At the PBEsol level, PbTiO3 (I4/mcm) shows an enthalpy of formation of -2.40 eV atom⁻¹. As measured, PbTiO3 (distorted CaTiO3 type, P4mm) has a formation enthalpy of -286.5 kcal/mol (298 K).
According to PBEsol, MnP-type IrSi has an enthalpy of formation of -0.73 eV atom⁻¹. Experimentally, it has a formation enthalpy of -134 kJ/mol (298 K).
At the MACE-MPA-0 (machine-learned potential) level, orthorhombic As2 Br6 In3 Y1 (Fmmm) shows an enthalpy of formation of -0.80 eV atom⁻¹.
At the SevenNet-0+D3(BJ) (machine-learned potential) level, orthorhombic Al2 Ga1 Sb3 (Imm2) shows an enthalpy of formation of -0.10 eV atom⁻¹.
According to PBEsol, monoclinic Lu2 Nb1 O8 Ta1 (P2) has an enthalpy of formation of -3.28 eV atom⁻¹.
At the r2SCAN level, Mo3CoB3 (Cmcm) shows an enthalpy of formation of -0.49 eV atom⁻¹.
According to PBE+D3(BJ), a sheet of InS (P63/mmc) (1 layer) has an enthalpy of formation of -0.55 eV atom⁻¹.
According to PBEsol, cubic As1 Ni1 Si1 (F-43m) (remark: doubtful: it includes the strain energy of another functional's geometry) has an enthalpy of formation of -0.19 eV atom⁻¹.
At the PBE+D4 level, monoclinic B4 In2 N3 P3 (Cm) (remark: doubtful: it includes the strain energy of another functional's geometry) shows an enthalpy of formation of -0.13 eV atom⁻¹.
At the AM05 level, hexagonal Ag1 Co2 Cu1 (P-6m2) (remark: doubtful: it includes the strain energy of another functional's geometry) shows an enthalpy of formation of 0.39 eV atom⁻¹.
According to r2SCAN, rhombohedral ordered In0.4Ga0.6As (R3m) (remark: doubtful: it includes the strain energy of another functional's geometry) has an enthalpy of formation of -0.40 eV atom⁻¹.
At the PET-OMat-S (machine-learned potential) level, Ba2Fe4P3Br3 (Amm2) shows an enthalpy of formation of -0.64 eV atom⁻¹.
According to PBEsol, hexagonal ordered W0.25Mo0.75N (P-6m2) has an enthalpy of formation of -0.60 eV atom⁻¹.
According to PBE, monoclinic ordered Sn0.125Si0.375Ge0.5 (Cm) (remark: doubtful: it includes the strain energy of another functional's geometry) has an enthalpy of formation of 0.08 eV atom⁻¹.
At the PBEsol level, cubic Ag1 W3 (Pm-3m) shows an enthalpy of formation of 0.50 eV atom⁻¹.
At the SevenNet-l3i5 (machine-learned potential) level, orthorhombic Fe3 In1 Ir4 (Pmmm) (remark: doubtful: it relaxed to a cell whose proportions differ from the given one's by over 8%) shows an enthalpy of formation of -0.04 eV atom⁻¹.
At the PBE level, trigonal Al2 B2 N3 P1 (P3m1) shows an enthalpy of formation of -0.77 eV atom⁻¹.
According to PET-MAD-S 1.6+D3(BJ) (machine-learned potential), rhombohedral Al1 N2 Y1 (R-3m) has an enthalpy of formation of -1.59 eV atom⁻¹.
At the PBEsol level, hexagonal C2 Nb1 V1 (P-6m2) shows an enthalpy of formation of -0.44 eV atom⁻¹.
At the PBEsol level, alpha-quartz-type GaAsO4 (P3121) shows an enthalpy of formation of -1.54 eV atom⁻¹. When it is measured, the formation enthalpy is -240.6 kcal/mol, or -1.739 eV/atom (298 K).
At the r2SCAN level, MgSiO3 (R3c) shows an enthalpy of formation of -2.90 eV atom⁻¹. As measured, MgSiO3 (enstatite, Pbca) has a formation enthalpy of -1545.6 kJ/mol (298.15 K).
According to PET-OMAD-S (machine-learned potential), trigonal ordered Ta0.75Nb0.25S2 (P-3m1) (remark: doubtful: it includes the strain energy of another functional's geometry) has an enthalpy of formation of -1.10 eV atom⁻¹.
At the PBEsol level, tetragonal Br4 K2 Pd1 (P4/mmm) shows an enthalpy of formation of -1.29 eV atom⁻¹. As measured, Br4 K2 Pd1 (P4/mmm) has a formation enthalpy of -938.1 kJ/mol (298 K).
At the r²SCAN+rVV10 level, orthorhombic ordered Sn0.5Si0.5O2 (Immm) shows an enthalpy of formation of -2.31 eV atom⁻¹.